DFT results

1. tetragonal MgSc3FeCo (I4/mmm): PET-OMat-S (machine-learned potential) isotropic shear modulus μ (Hill approximation) 38.55 GPa, E_VRH 97.78 GPa, maximum zone-centre phonon frequency ω_max of the modelled cell 301.5 1/cm, ΔH_mix relative to MgSc3Co2 (P4/mmm) and MgSc3Fe2 (P4/mmm) -9.456 meV/atom, polycrystalline Poisson's ratio ν (Hill average) 0.268, v_L (polycrystal) 5.375 km s⁻¹
2. hexagonal LiO (dilithium peroxide) (P-62m), [1-100] axis strained uniaxially by +1%: HSE06+BSE binding energy E_b of the lowest-energy direct exciton 3.281 eV
3. tetragonal LaAuZn2Ga (I4mm): BLYP N(E) within ~0.2 eV of E_F 0.506 states/eV per atom
4. monoclinic BiSbSe2Te (Cm): vdW-DF3-opt1 V/N 29.2 Å3/atom
5. hexagonal LiHf4InC2 (P-6m2): r2SCAN crystallographic density D_x 9.949 g/cc, mean nearest-neighbor separation 2.495 Å, cell parameter a 3.280 Å, lattice parameter c 15.40 Å, average distance from the Li site to its 12 nearest neighbors 3.301 Å
6. MgZrIrCu (F-43m): PBEsol N(E) within ~0.2 eV of E_F 0.658 states/eV per atom, mean carrier speed at the Fermi energy 4.127 10⁵ m/s, isotropic shear modulus μ (Hill approximation) 46.85 GPa, E_VRH 127.2 GPa, C11 180.7 GPa, C12 132.4 GPa
7. tetragonal Cs2SiClBr5 (I4mm): r2SCAN calculated E_gap 2.28 eV
8. NaAgYInI6 (R3): PBEsol ΔE_f -1.09 eV/atom
9. BaCdOPo (P63mc), +2.25% biaxial strain in the (10-10) plane: PET-MAD-S 1.6 (machine-learned potential) V/N 29.8 Å3/atom
10. triclinic Ba4Sn2SeS7 (P1): HSE06 (remark: doubtful) hole conductivity effective mass (directional harmonic mean) 0.637 m_0
11. orthorhombic Ta4GeSi7 (Pmm2): PBEsol calculated E_gap 0.00 eV
12. Ag3Al2GaSe6 (C2): r2SCAN hole conductivity effective mass (directional harmonic mean) 0.334 m_0, maximum zone-centre phonon frequency ω_max of the modelled cell 377.8 1/cm, ΔH_mix relative to AgAlSe2 (P-4m2) and AgGaSe2 (P-4m2) 0.998 meV/atom
13. tetragonal KHI2 (I4/mcm): RPA@r2SCAN ΔE_f -0.94 eV/atom
14. tetragonal AgCuAl (I4mm): PBEsol C13 109.9 GPa, C33 172.9 GPa, C44 81.83 GPa, polycrystalline Poisson's ratio ν (Hill average) 0.387
15. tetragonal Tl2HSI (P4mm): PBEsol ΔE_f -0.41 eV/atom
16. Cd5SSe3Te (I4mm): PBEsol lowest ω_opt(Γ) (< 0 if imaginary) 26.70 1/cm